Q: What does r²SCAN with HSE06 band edges give for a tantalum self-interstitial in M-YTaO4?
A: The transition level above valence band (+1/0) is 4.39 eV, the transition level below conduction band (+1/0) is 1.32 eV, the transition level above valence band (0/-1) is 4.71 eV and the transition level below conduction band (0/-1) is 1.01 eV.

Q: What does r²SCAN+rVV10 give for IrWTe4 in Cm, #8?
A: The volume is 26 Å³ per atom.

Q: What does r²SCAN+rVV10 give for α-GeTe in R3m?
A: The nearest neighbours (Ge–Te) is 2.81 Å.

Task: estimate the r²SCAN result for the (10-11) surface of Ti5Si2C3 in R-3m (ending in Ti over C, Si, Ti and Ti and, on the other side, ending in Si over Ti, Ti, C, C and Ti).
Answer: mean surface energy 2.33 J/m² and mean tensile surface stress averaged over directions 2.0 N/m

Q: What does HSE06 give for As2Te3 in P21/m, #11?
A: The calculated layer band gap is 1.13 eV.

Task: estimate the r²SCAN result for the (001) face of SrMg2Pt in Cmcm, #63 (Mg-terminated, with SrPt beneath).
Answer: tensile surface stress averaged over directions 0.8 N/m

Q: What does r²SCAN+U give for the (021) face of KBaFeO3 in Cmce, #64 (Ba-terminated, with O beneath, from the bulk band edges)?
A: The ionization energy is 3.4 eV.

Task: estimate the r²SCAN result for a random alloy of Ta0.75Zr0.25Ir3 in Pm-3m, #221.
Answer: mixing energy -9.0 meV/atom, interaction parameter -0.192 eV per shared site, density 20.39 g/cm³ and volume above Vegard's law 0.0 %

Q: What does r²SCAN give for the (100) face of YScPd in Pnma, #62 (Y-terminated, with Sc beneath)?
A: The surface energy is 1.4 J/m².

Task: estimate the r²SCAN+U result for a random alloy of Sr2Co0.5Ca0.5WO6 in P-1, #2.
Answer: volume 13 Å³ per atom

Task: estimate the HSE06 result for the (111) face of α-MgSO4 (terminated by half a plane of Mg, with O, 2 O, S and MgO beneath, from the bulk band edges).
Answer: ionization energy 9.3 eV

Task: estimate the r²SCAN with HSE06 band edges result for a gallium-on-silicon antisite defect in Ga4SiO8 in C2/m, #12 (remark: further charges may be stable).
Answer: unpaired electrons (charge 0) 1 and unpaired electrons (charge -1) 0.00

Q: What does r²SCAN give for the (100) face of NdIrSi in P213, #198 (Si-terminated, with Nd beneath)?
A: The tensile surface stress averaged over directions is 0.9 N/m.

Q: What does r²SCAN with HSE06 band edges give for Zr on Y's site in YAl3N4 in Cm (in the growth that favours it most) (remark: further charges may be stable)?
A: The formation energy with Fermi level at valence band top (charge +1) is -2.98 eV and the formation energy with Fermi level at valence band top (charge -1) is 5.06 eV.

Q: What does r²SCAN give for the (110) face of KErW2O8 in C2/c, #15 (O-terminated, with 2 O beneath)?
A: The outer atoms move out from slab middle (O) is 0.01 Å.

Task: estimate the r²SCAN result for the (311) face of NaCl-type CdSe (terminated by half a plane of Se, with Cd beneath).
Answer: tensile surface stress averaged over directions 0.3 N/m